Simulation summary

Within ωB97M-V//ωB97X-D3(BJ), the gas-phase abstraction Ir(acac)(cod) + CH3 → Ir(CH3C(O)CHC(CH2)O)(cod) + CH4 (acac: acetylacetonate, cod: 1,5-cyclooctadiene) is found to have a Eckart tunneling factor at the highest transition state (100 °C) of 7.4, a Eckart tunneling factor at the highest transition state (200 °C) of 3.2, a Eckart tunneling factor at the highest transition state (300 °C) of 2.2 and a Eckart tunneling factor at the highest transition state (400 °C) of 1.8.
Within ωB97M-V//ωB97X-D3(BJ), the gas-phase protonolysis of MeCpPtMe3 by PH3, giving Pt(CH3)3(PH2) and MeCpH (MeCpH: 1-methylcyclopentadiene) is found to have a Eckart tunneling factor at the highest transition state (100 °C) of 1, a Eckart tunneling factor at the highest transition state (200 °C) of 1, a Eckart tunneling factor at the highest transition state (300 °C) of 1 and a Eckart tunneling factor at the highest transition state (400 °C) of 1.